Simulation summary

* ScWGe2 (Pnnm): r²SCAN net moment 0.00 μB per atom